First-principles data

Within a fit to the RPA's screening (on r²SCAN's bands), ThHf2S6 in P-31m is found to have a range-separation parameter μ of 1.28 Å⁻¹. alpha-alumina was studied in a fit to the RPA's screening (on r²SCAN's bands), where its range-separation parameter μ equals 1.52 Å⁻¹. Within a fit to the RPA's screening (on r²SCAN's bands), Sr$_{2}$Si$_{2}$H$_{7}$ in #147 is found to have a range-separation parameter μ of 1.14 Å⁻¹. Within a fit to the RPA's screening (on r²SCAN's bands), Be$_{3}$BN$_{3}$ in #194 is found to have a range-separation parameter μ of 1.45 Å⁻¹. Ba$_{4}$Sr$_{5}$B$_{6}$N$_{12}$ in #215 was studied in a fit to the RPA's screening (on r²SCAN's bands), where its range-separation parameter μ equals 1.30 Å⁻¹. Zn$_{4}$TiW$_{3}$O$_{12}$ in #8 was studied in a fit to the RPA's screening (on r²SCAN's bands), where its range-separation parameter μ equals 1.44 Å⁻¹. Li$_{2}$HfGeO$_{5}$ in #129 was studied in a fit to the RPA's screening (on r²SCAN's bands), where its range-separation parameter μ equals 1.38 Å⁻¹. Within a fit to the RPA's screening (on r²SCAN's bands), Zn$_{2}$TiGeN$_{4}$ in #82 is found to have a range-separation parameter μ of 1.42 Å⁻¹. Within a fit to the RPA's screening (on r²SCAN's bands), BeSiSb2 in I-42d is found to have a range-separation parameter μ of 1.19 Å⁻¹. Within a fit to the RPA's screening (on r²SCAN's bands), HgBeS$_{2}$ in #122 is found to have a range-separation parameter μ of 1.28 Å⁻¹. SrCa$_{2}$Pb$_{4}$S$_{7}$ in #12 was studied in a fit to the RPA's screening (on r²SCAN's bands), where its range-separation parameter μ equals 1.22 Å⁻¹. Within a fit to the RPA's screening (on r²SCAN's bands), AgBa2Li2AsTe2 in P3m1 is found to have a range-separation parameter μ of 1.14 Å⁻¹. Y$_{3}$ScS$_{6}$ in #206 was studied in a fit to the RPA's screening (on r²SCAN's bands), where its range-separation parameter μ equals 1.25 Å⁻¹. Cs$_{2}$PdTe$_{2}$ in #71 was studied in a fit to the RPA's screening (on r²SCAN's bands), where its range-separation parameter μ equals 1.14 Å⁻¹. PbLa$_{7}$GaAl$_{7}$O$_{24}$ in #146 was studied in a fit to the RPA's screening (on r²SCAN's bands), where its range-separation parameter μ equals 1.45 Å⁻¹. Zn$_{2}$Sn$_{5}$P$_{8}$ in #111 was studied in a fit to the RPA's screening (on r²SCAN's bands), where its range-separation parameter μ equals 1.21 Å⁻¹. MgNiIn4Al4F30 in P-1 was studied in a fit to the RPA's screening (on r²SCAN's bands), where its range-separation parameter μ equals 1.42 Å⁻¹. AgCuGaBS$_{4}$ in #82 was studied in a fit to the RPA's screening (on r²SCAN's bands), where its range-separation parameter μ equals 1.34 Å⁻¹. Cs2Cd3S4 in Pnma was studied in a fit to the RPA's screening (on r²SCAN's bands), where its range-separation parameter μ equals 1.22 Å⁻¹. Ca$_{3}$Cd$_{2}$As$_{2}$Se$_{2}$ in #166 was studied in a fit to the RPA's screening (on r²SCAN's bands), where its range-separation parameter μ equals 1.21 Å⁻¹. SrInGe$_{4}$N$_{7}$ in #186 was studied in a fit to the RPA's screening (on r²SCAN's bands), where its range-separation parameter μ equals 1.39 Å⁻¹. KSn$_{2}$I$_{4}$Br in #14 was studied in a fit to the RPA's screening (on r²SCAN's bands), where its range-separation parameter μ equals 1.11 Å⁻¹. Within a fit to the RPA's screening (on r²SCAN's bands), Ac$_{2}$MgHfTe$_{6}$ in #14 is found to have a range-separation parameter μ of 1.20 Å⁻¹. Within a fit to the RPA's screening (on r²SCAN's bands), Cu$_{3}$PSe$_{2}$S$_{2}$ in #7 is found to have a range-separation parameter μ of 1.28 Å⁻¹. Within a fit to the RPA's screening (on r²SCAN's bands), ZnBeO$_{2}$ in #33 is found to have a range-separation parameter μ of 1.49 Å⁻¹. Within a fit to the RPA's screening (on r²SCAN's bands), Al2(CO3)3 in P63/m is found to have a range-separation parameter μ of 1.37 Å⁻¹. K$_{2}$HgCdF$_{6}$ in #14 was studied in a fit to the RPA's screening (on r²SCAN's bands), where its range-separation parameter μ equals 1.38 Å⁻¹. In$_{2}$GaN$_{3}$ in #9 was studied in a fit to the RPA's screening (on r²SCAN's bands), where its range-separation parameter μ equals 1.33 Å⁻¹. Within a fit to the RPA's screening (on r²SCAN's bands), CdZn$_{2}$F$_{6}$ in #136 is found to have a range-separation parameter μ of 1.43 Å⁻¹. HfSn$_{2}$S$_{6}$ in #162 was studied in a fit to the RPA's screening (on r²SCAN's bands), where its range-separation parameter μ equals 1.27 Å⁻¹. Within a fit to the RPA's screening (on r²SCAN's bands), Ac4O5S in P-3m1 is found to have a range-separation parameter μ of 1.38 Å⁻¹. Within a fit to the RPA's screening (on r²SCAN's bands), Ag4HgGe2S7 in Cc is found to have a range-separation parameter μ of 1.24 Å⁻¹.